Computed values

| Formula | Symmetry | Functional | Calculated E_g^dir [eV] |
|---|---|---|---|
| C24H12Cl6 | P-1 | DD-RSH-CAM | 3.164 |